Crystal & Symmetry & Theory & Bulk modulus B0 [GPa] & experiment \\
\hline
cubic CdS & F-43m & PBE+D3(BJ) & 60 & CdS (hexagonal, P63mc): bulk modulus 61.4 GPa (single crystal, 293 K, Reuss value from single-crystal elastic constants) \\